Simulation summary

| formula | symmetry | case | functional | remark | result |
|---|---|---|---|---|---|
| intermediate in the oxidative addition reaction RhCl₃ + SiH₄ → RhH(SiH₃)Cl₃ in the gas phase | - | singlet, both breaking and forming bonds present | r2SCAN-D4//ωB97X-D3(BJ) | not checked against measurements; a ground state's spin is unsure | H_rel (298 K, separated reactants as zero) -79.5 kJ/mol |
| Al8Mo3 | C2/m | - | r2SCAN + Boltzmann transport | this method missed its lab check; it has a gap in HSE06, so may be no metal | intrinsic (phonon) resistivity ρ_xx along a at 295 K 180 μΩ cm; ρ_yy at 295 K (phonon-limited, along b) 364 μΩ cm; phonon-limited resistivity at 295 K, zz component 175 μΩ cm; off-diagonal xz component of the phonon-limited resistivity tensor at 295 K -41.8 μΩ cm; orientationally averaged phonon-limited resistivity at 295 K 204 μΩ cm |
| amorphous In-Zn oxide (In:Zn = 5:1) | - | - | DFT (r2SCAN) | a learned potential made the glass | average bonded In-O interatomic distance 2.181 Å; average bonded Zn-O interatomic distance 2.024 Å; average CN of In 5.50; average CN of Zn 4.30; average CN of O 3.74 |
| one Mo atom on free-standing monolayer 1T-PtSe2 with one Se vacancy in the upper face | - | - | HSE06+rVV10 on r2SCAN+rVV10 geometries | the same calculation in r2SCAN+rVV10 missed its lab check; a lower state that displaces an atom of the sheet isn't counted | E_bind at the most favourable binding site, free-atom reference, positive when bound 4.24 eV; energy of the lowest-energy site referenced to the adatom on the pristine sheet -2.67 eV |
| dissociation step *CCCCC → *CCCC + *C on the (110) facet of Mo | - | - | optB88-vdW//rev-vdW-DF2 | the same calculation in rev-vdW-DF2 missed its lab check | reaction barrier measured from the adsorbed reactant 0.84 eV |
| amorphous In-Ga-Zn-O (In:Ga:Zn = 1:1:2) | - | O atom (of those within 4 Å) whose 1s level changes most at interstitial H (charge -1) | r2SCAN ΔSCF | not checked against measurements; a learned potential made the glass; some sites include a lasting rearrangement of the glass; most sites probably have a lower form | 1σ of the O 1s CLS (N = 21 sites) 0.34 eV |
| non-polar orthorhombic (Pbcn) HfO2 with Ba on 3.12% of the cation sites and compensating vacancies on 1.56% of the O sites | - | stress-free, one quasi-random Hf31BaO63 cell | r2SCAN+rVV10 | - | cell volume normalized per cation site 36.58 Å³ |
| gaseous SnH3(OSiMe3) | - | name: trihydrido(trimethylsiloxo)tin | ωB97M-V without VV10//ωB97X-D3(BJ) | not checked against measurements | average static electronic dipole polarizability 15.5 Å³ |
| Si₂CN₄ | Aea2 | Mg at an interstitial site | DD-RSH-CAM | a lower state may be missing; the carriers may be the host's own; this method missed its lab check on levels | E_ZPL (hole capture, initial charge +1) 4.15 eV; reorganisation energy λ for hole capture by a centre of charge +1 2.38 eV; average phonon energy for hole capture in charge state +1 111 meV; lower bound on the Huang–Rhys factor S for hole capture in charge state +1 21.5; classical hole capture barrier from the configuration coordinate diagram (initial charge +1) 0.33 eV; luminescence band maximum for radiative capture of a hole by the defect with charge +1 1.77 eV |
| CN/ε-TaN(101̄1) (N-terminated surface) | - | - | optB88-vdW//rev-vdW-DF2 | the same calculation in rev-vdW-DF2 missed its lab check | formation energy E_f with respect to gaseous CH₄, NH₃ and H₂ 0.74 eV |
| asymmetric 48.9° grain boundary (1 -4 0)/(-10 -2 7) (Σ51) in bcc W | - | - | DFT (r2SCAN) | not checked against measurements | GBE 2.93 J/m² |
| Pca2_1 HfO₂ (101) slab in vacuum (8 cation layers) | - | c-axis polarization, 1 NH₃ added to each side of the slab, in-plane cell area 36 Å² | r2SCAN+rVV10 | not checked against measurements; includes the effect of the field from its faces' net charge; it may have no barrier to the lower form; only metastable | surface excess energy per unit area relative to the parent crystal and gaseous NH₃ at 0 K, averaged over both sides 1.536 J/m²; relative energy (references: bulk monoclinic P21/c and free NH₃, 0 K) 480.9 meV per cation; [E(slab + n NH₃) − E(bare slab) − n E(NH₃)]/n -1.894 eV; ΔE above the lowest-energy configuration found for the same film 12 meV per cation |